Calculated properties

r²SCAN run on LaCOB (space group No. 8) (remark: signs depend on the cell's orientation) finished: NLO coefficient d12 = 1.68 pm/V, NLO coefficient d32 = 1.16 pm/V, NLO coefficient d13 = -1.07 pm/V, NLO coefficient d33 = -0.77 pm/V, NLO coefficient d31 = -0.37 pm/V, NLO coefficient d11 = -0.04 pm/V
r²SCAN run on Mg4SSe2Te (space group No. 115) (remark: signs depend on the cell's orientation) finished: NLO coefficient d31 = 3.89 pm/V
r²SCAN run on Be2CuGaS4 (space group No. 121) (remark: signs depend on the cell's orientation) finished: NLO coefficient d14 = 1.63 pm/V
r²SCAN run on AlPSi (space group No. 156) (remark: signs depend on the cell's orientation) finished: NLO coefficient d33 = -34.7 pm/V, NLO coefficient d22 = 10.3 pm/V, NLO coefficient d31 = 8.60 pm/V
r²SCAN run on Ag2BeSiS4 (space group I-4) (remark: signs depend on the cell's orientation) finished: NLO coefficient d14 = 8.68 pm/V, NLO coefficient d31 = 3.26 pm/V
r²SCAN run on GaLi3O5Si (space group No. 33) (remark: signs depend on the cell's orientation) finished: NLO coefficient d33 = -0.60 pm/V, NLO coefficient d32 = 0.15 pm/V, NLO coefficient d31 = -0.14 pm/V
r²SCAN run on ZnInGaSe2S2 (space group C2) (remark: signs depend on the cell's orientation) finished: NLO coefficient d16 = -24.8 pm/V, NLO coefficient d23 = 24.7 pm/V, NLO coefficient d14 = -3.64 pm/V, NLO coefficient d22 = -3.17 pm/V
r²SCAN run on Cu4HfSe4 (space group No. 121) (remark: signs depend on the cell's orientation) finished: NLO coefficient d14 = -47.4 pm/V
r²SCAN run on HgP2 (space group Pna21) (remark: signs depend on the cell's orientation) finished: NLO coefficient d33 = -40.3 pm/V, NLO coefficient d31 = 30.9 pm/V, NLO coefficient d32 = -4.70 pm/V
r²SCAN run on Au2BaS3SeSi (space group No. 1) (remark: signs depend on the cell's orientation) finished: NLO coefficient d22 = 1.12 pm/V, NLO coefficient d14 = -0.88 pm/V, NLO coefficient d11 = 0.69 pm/V, NLO coefficient d31 = -0.02 pm/V
r²SCAN run on CdZn4Se5 (space group R3m) (remark: signs depend on the cell's orientation) finished: NLO coefficient d33 = 33.7 pm/V, NLO coefficient d22 = -20.1 pm/V, NLO coefficient d31 = -13.5 pm/V
r²SCAN run on CuGa3P2Se2 (space group No. 115) (remark: signs depend on the cell's orientation) finished: NLO coefficient d31 = 58.6 pm/V